Computed values

We ran GW (G0W0 from r2SCAN) on a neutral Te-on-Se antisite in Cd6SSe2Te3 (Pmm2) (24-atom cell) and found that its theoretical largest energy gap near the Fermi level is 1.344 eV and its theoretical occupied-unoccupied gap is 1.344 eV.

We ran r2SCAN+rVV10 on the trigonal PbVAsO$_6$ (11$\bar{2}$0) surface (#149) (t$_{film}$ = 7.5 Å) and found that its electron affinity is 5.18 eV.

We ran HSE06 on MgAgCl3 (P-31m) and found that its theoretical electronic band gap is 4.66 eV.

We ran r2SCAN on hexagonal BaRuO$_3$ (#186) (remark: doubtful: the cell's symmetry or starting geometry may have kept it from a lower structure) and found that its density of states within about 0.4 eV of the Fermi energy is 0.584 states/eV per atom.